Simulation summary

crystal & case & method & remark & log10[k(25 °C)/s⁻¹] for crossing the barrier & log10[k(250 °C)/s⁻¹] for crossing the barrier & log10[k(600 °C)/s⁻¹] for crossing the barrier \\
\hline
silicon (100)-(2×1) with a single chlorine on each dimer atom & etch step (*Si)2SiCl2 → the surface without it + SiCl2(g) (SiCl2 leaving; once the site has reacted with 1 Cl2), cell area 1.18 nm² & transition-state theory on rev-vdW-DF2//r2SCAN+rVV10 & r2SCAN+rVV10 missed its lab check on barriers; includes the strain of a crowded layer; the products lie above the transition state & -3.9 & 3.9 & 8.1 \\